First-principles data

HSE06 ΔSCF on r²SCAN+rVV10 geometries run on surface-hydroxylated m-HfO2(-111) (2.3 OH_t and 2.3 OH_br per nm²), surface Hf atom (bonded to 6 O, and to Cl of the adsorbate; 1.8 Å below the adsorbate-free surface's top heavy atom; one of 3 alike) beside reacted HfCl4 (split into Cl3Hf (on Hf and O) and Cl (on Hf)), adsorbed at an areal density of 0.76/nm² (remark: its lab check passed, but had no case like this; its calibration, in a metal, may not carry over; other products may be lower; less sure for a transition metal in a compound) finished: E_B(Hf 4f7/2) (adsorbate-free surface E_vac = 0, calibrated to one experimental line) = 21.41 eV